{"formula": "ordered CsBr₀.₂₅Cl₀.₇₅", "sg": "Pm-3m, No. 221", "xc": "r²SCAN+rVV10 shifted to the HSE06 gap", "energy at which direct absorption first reaches 10 per micrometre [eV]": 6.47, "α at 589 nm (direct transitions only) [per μm]": 0.00, "ideal solar cell efficiency for a 0.5 μm thick absorber with direct absorption only [%]": 0.0}
{"formula": "CuAu₂ZnGa", "sg": "P2₁/m, No. 11", "xc": "r2SCAN", "interband ε_2 at 3 eV": 9.9, "interband ε_2 at 5 eV": 4.6}